{"formula": "oxygen vacancy near the a-HfO2/a-InGa3Zn2O8 interface", "case": "d = 0.9 Å from interface 2 into a-HfO2, first shell 2 Hf / 1 Zn, E_F = E_V (a-InGa3Zn2O8), μ ref. O2 molecule", "xc": "HISS", "remark": "one site in one model; not converged with the cell's size; not checked against measurements", "defect formation energy in charge state 0 [eV]": 5.10}